Computed values

According to HSEsol, RuPdGa2 (110) in No. 123 (10.8 Å film) (remark: doubtful) has an electronic DOS in a window of about ±0.2 eV centered on the Fermi energy of 0.328 states/eV per atom.

At the HSE06+D3(BJ) level, Pt substituting for Ga (PtGa) (site 1 of 2) in γ-gallium monoselenide in No. 160 (1 in 14) shows a computed HOMO-LUMO gap of 0.000 eV, a net μ_spin per cell of 1 μ_B and a maximum site-projected spin moment of 0.367 μ_B.

At the HSE06 level, a (110) thin film of Sr4ZnIn (about 8 Å thick, with Al for the outermost In) shows a WF of 2.8 eV.

According to HSE06, BeAl13P4As10 in C2 has a computed largest gap near EF of 1.748 eV and a computed HOMO-LUMO gap of 0.000 eV.

According to HSE06, a neutral Pt vacancy (VPt) (site 5 of 5) in Mg3Pt12Bi in No. 123 (32-atom cell, from the pure elements) (remark: doubtful: it includes the strain energy of another functional's geometry) has a defect formation enthalpy ΔHf of 1.0 eV.

According to SOGGA, Hf substituting for Ti (next to 12 Mo and 2 Ti) in Ti3Mo13 in Amm2 (1 in 6) has an electronic DOS in a window of about ±0.4 eV centered on the Fermi energy of 0.629 states/eV per atom.

At the PET-OMat-S (machine-learned potential) level, Al substituting for Fe (Al_Fe) in V3Fe in No. 223 (1 in 8) shows a substitution energy of 0.1 eV.

At the GW (G0W0 from r2SCAN) level, a neutral O vacancy (site 6 of 8) in Mg3Al2GeO8 in Cm (28-atom cell) (remark: doubtful) shows a computed largest gap near EF of 2.660 eV.

According to rev-vdW-DF2, As9Se4S2 in No. 2 (remark: doubtful: the cells may differ in a second way, such as a distortion that only some of them made, so their differences needn't come from the stated change) has an electronic DOS in a window of about ±0.4 eV centered on the Fermi energy of 0.407 states/eV per atom and an alloy formation enthalpy from the R-3m parent compounds As3Se2 and As3S2 of 0.573 meV per atom.

At the r2SCAN level, the (100) surface of VPd5Au2 in I4/mmm (5.9 Å film) (remark: doubtful: it includes the strain energy of another functional's geometry) shows a surface energy of 1.6 J/m².

According to r2SCAN+rVV10, Hg6Zn3TeS5Se3 in No. 8 (far pair) (remark: doubtful: the reference from which the result counts may be unsound) has a defect pairing energy (negative when pairing is favourable) of -0.162 eV.

At the mBEEF level, N substituting for C (NC) (site 1 of 8) in NbSi3C4 in No. 6 (1 in 16) (remark: doubtful: it includes the strain energy of another functional's geometry) shows a substitution energy of -1.6 eV.